Simulation summary

DFT (r2SCAN) gives the 36 Ga atoms in non-crystalline In–Ga–Zn oxide with [In]:[Ga]:[Zn] = 1:3:2 (melt-quench model no. 2, without defects) (remark: not checked against measurements; a learned potential made the glass) an initial-state contribution to the gallium 1s binding-energy shift, averaged over the 31 atoms bonded to 4 O and referenced to the average of all gallium atoms of 0.00 eV and an initial-state contribution to the gallium 1s binding-energy shift, averaged over the 5 atoms bonded to 5 O and referenced to the average of all gallium atoms of 0.00 eV.
DFT (r2SCAN) gives the 24 Ga atoms in low-density a-InGaZnO4 (ρ = 5.53 g/cm³) (melt-quench model no. 3, without defects) (remark: not checked against measurements; a learned potential made the glass) an initial-state contribution to the gallium 1s binding-energy shift, averaged over the 19 atoms bonded to 4 O and referenced to the average of all gallium atoms of -0.04 eV and an initial-state contribution to the gallium 1s binding-energy shift, averaged over the 5 atoms bonded to 5 O and referenced to the average of all gallium atoms of 0.14 eV.